Calculated properties

Crystal  System  Method  Remark  Thermochemical threshold energy at 0 K [eV]
electron attachment to an isolated VCl3(NiPr2) molecule with dissociation into neutral VCl3 and the NiPr2⁻ anion  -  ωB97M-V//ωB97X-D3(BJ)  not checked against measurements  1.90
gas-phase ion-pair formation e⁻ + Ni(CO)(PMe3) → Ni(CO)⁻ + PMe3⁺ + e⁻  -  CCSD(T)//ωB97X-D3(BJ)  not checked against measurements; some of this molecule's thresholds have a large triples correction  9.20
the gas-phase dissociative electron attachment e⁻ + YCl2(OiPr) → YCl2⁻ + OiPr  -  CCSD(T)//ωB97X-D3(BJ)  not checked against measurements  3.62
gas-phase ion-pair formation e⁻ + MnCp(CO)(CNMe) → MnCp(CO)⁺ + CNMe⁻ (as loosely held pieces) + e⁻  CNMe: methyl isocyanide  B2GP-PLYP-D3(BJ)//ωB97X-D3(BJ)  not checked against measurements; a ground state's spin is unsure; spin-contaminated  7.28
the gas-phase dissociative ionization e⁻ + SbH2(OSiMe3) → SbH2⁺ + OSiMe3 + 2 e⁻  -  PBE0-D3(BJ)//ωB97X-D3(BJ)  not checked against measurements  12.00
gas-phase ion-pair formation e⁻ + Mo(allyl)(CO)2 → Mo(allyl)(CO)⁻ + CO⁺ + e⁻  -  CCSD(T)//ωB97X-D3(BJ)  not checked against measurements; some of this molecule's thresholds have a large triples correction; a ground state's spin is unsure  14.68
dissociative attachment of a free electron to WF5(NiPr2) (gas phase, products WF4(NiPr2)⁻ and F)  -  PBE0-D3(BJ)//ωB97X-D3(BJ)  not checked against measurements  2.98
gas-phase electron-impact dissociative ionization TeH(NiPr2) + e⁻ → NiPr2⁺ (rearranged) + TeH + 2e⁻  -  CCSD(T)//ωB97X-D3(BJ)  not checked against measurements  6.31
the gas-phase dissociative electron attachment e⁻ + Y(vinyl)3 → Y(vinyl)2 + C2H3⁻  -  r2SCAN-D4//ωB97X-D3(BJ)  not checked against measurements  2.83
gas-phase dissociative ionization e⁻ + Hf(OMe)4(thf) → Hf(OMe)4⁺ + THF + 2 e⁻  thf: tetrahydrofuran  ωB97M-V//ωB97X-D3(BJ)  not checked against measurements  9.72
gas-phase ion-pair formation e⁻ + ReO(NMe2) → ReO⁻ + NMe2⁺ (rearranged) + e⁻  -  PBE0-D3(BJ)//ωB97X-D3(BJ)  not checked against measurements  8.27
the gas-phase dissociative electron attachment e⁻ + YCp2(SiH3) → YCp(SiH3)⁻ + Cp  -  ωB97M-V//ωB97X-D3(BJ)  not checked against measurements  3.89
gas-phase dissociative ionization e⁻ + SbH2(NHtBu) → SbH(NHtBu) + H⁺ + 2 e⁻  -  PBE0-D3(BJ)//ωB97X-D3(BJ)  not checked against measurements  16.19
gas-phase ion-pair formation e⁻ + Pd(NH2)(hfac) → Pd(NH2)⁺ + hfac⁻ + e⁻  hfac: hexafluoroacetylacetonato  r2SCAN-D4//ωB97X-D3(BJ)  not checked against measurements  7.27
gas-phase ion-pair formation e⁻ + Fe(C6H6)(C4H6) → Fe(C6H6)⁻ + 1,3-C4H6⁺ + e⁻  ligand: butadiene  ωB97M-V//ωB97X-D3(BJ)  not checked against measurements; the double hybrid and the other functionals disagree; a ground state's spin is unsure; spin-contaminated  10.63
gas-phase dissociative ionization e⁻ + SbMe2(NHtBu) → SbMe(NHtBu) + CH3⁺ + 2 e⁻  -  ωB97M-V//ωB97X-D3(BJ)  not checked against measurements  12.18